| Formula | Symmetry | Functional | E_f [eV per atom] |
|---|---|---|---|
| Hf3Ti4N7 | Immm | PET-OMat-S (machine-learned potential) | -1.78 |